[GeF6]²⁻(aq), singlet with an octahedral ligand arrangement / ωB97M-V/SMD//B3LYP-D4 with no outer waters / Wiberg index for the germanium–fluorine bond: 0.51
[GeF(OH)5]²⁻(aq), singlet with an octahedral ligand arrangement / ωB97M-V/SMD//B3LYP-D4 with no outer waters / Wiberg index for the germanium–fluorine bond: 0.44 / min. Ge–O(hydroxo) Wiberg bond order (WBO): 0.54 / largest Ge–O(hydroxo) Wiberg bond index: 0.57